First-principles data

With r2SCAN+rVV10, we obtain for a surface Zr atom (bonded to 6 O, and to N of the adsorbate; 1.5 Å below the adsorbate-free surface's top heavy atom; one of 2 alike) beside the adsorbed product of the step O-H* + Zr(NEtMe)4 → O-Zr(NEtMe)3* + HNEtMe on hydroxylated m-ZrO2(-111) at a bridging OH coverage of 4.5 nm⁻² (coverage 0.75 per nm²) (remark: the product may have lower forms) a distance from Zr to its nearest bonded O neighbour of 2.08 Å, a maximum Zr–O bond length of 2.31 Å and a Zr–N bond length to the adsorbate of 2.55 Å.